First-principles data

At the DFT (r2SCAN) level, recoil-free γ-ray resonance absorption by iridium-193 in Ca₂IrGe₂ (C2/m, no. 12) shows a quadrupole splitting ΔE_Q of Ir of -1.91 mm/s, a V_zz(Ir) of -12.2 ×10²¹ V/m² and an electric field gradient asymmetry η at the iridium nucleus of 0.29.

At the r²SCAN+rVV10 level, the 197Au Mössbauer spectrum of CsNa2Au3Sb2 (R-3m) shows a quadrupole splitting ΔE_Q of Au of -3.56 mm/s, a V_zz(Au) of -33.5 ×10²¹ V/m² and an electric field gradient asymmetry η at the gold nucleus of 0.12.

According to DFT (r2SCAN), recoil-free γ-ray resonance absorption by iridium-193 in IrAuIn₃ (P2, no. 3) has a quadrupole splitting ΔE_Q of Ir of -1.49 mm/s, a V_zz(Ir) of -8.84 ×10²¹ V/m² and an electric field gradient asymmetry η at the iridium nucleus of 0.76.

At the DFT (r2SCAN) level, recoil-free γ-ray resonance absorption by gold-197 in Y₂AuS (Cmcm, no. 63) shows a quadrupole splitting ΔE_Q of Au of -3.56 mm/s, a V_zz(Au) of -33.3 ×10²¹ V/m² and an electric field gradient asymmetry η at the gold nucleus of 0.24.

At the DFT (r2SCAN) level, recoil-free γ-ray resonance absorption by gold-197 in BaAuAl₂ (Cmcm, no. 63) shows a quadrupole splitting ΔE_Q of Au of 1.80 mm/s, a V_zz(Au) of 15.6 ×10²¹ V/m² and an electric field gradient asymmetry η at the gold nucleus of 0.74.

According to DFT (r2SCAN), recoil-free γ-ray resonance absorption by gold-197 in Zr₃RhAu₂Al₃ (P-62m, no. 189) has a quadrupole splitting ΔE_Q of Au of -1.13 mm/s, a V_zz(Au) of -10.6 ×10²¹ V/m² and an electric field gradient asymmetry η at the gold nucleus of 0.00.

According to DFT (r2SCAN), recoil-free γ-ray resonance absorption by iridium-193 in Hf₄IrPt₃ (Pmm2, no. 25) has a quadrupole splitting ΔE_Q of Ir of 4.16 mm/s, a V_zz(Ir) of 26.7 ×10²¹ V/m² and an electric field gradient asymmetry η at the iridium nucleus of 0.24.

At the r²SCAN+rVV10 level, the 197Au Mössbauer spectrum of BaRhAuBi2 (P21/m) shows a quadrupole splitting ΔE_Q of Au of -0.53 mm/s, a V_zz(Au) of -4.98 ×10²¹ V/m² and an electric field gradient asymmetry η at the gold nucleus of 0.16.